DFT results

clean Co(0001), P atom (bonded to 3 Co of the surface) of reacted PCl3 (split into P (on Co) and 3 × Cl (on Co)), areal coverage of 1.19 per square nanometer by r2SCAN ΔSCF on r2SCAN+rVV10 geometries (remark: not checked against measurements; other products may be lower) → XPS chemical shift of P 2p3/2 vs. P bonded to 3 Cl in PCl3(g) (adsorbate-free surface work function added) -7.02 eV, phosphorus 2p3/2 chemical shift (initial-state part, relative to phosphorus bonded to 3 Cl in PCl3 vapour, after adding the work function of the surface without adsorbates) -2.90 eV, final-state (FS) term of the P 2p3/2 CLS (ref. P bound to 3 Cl in PCl3 gas, adsorbate-free surface WF added) -4.12 eV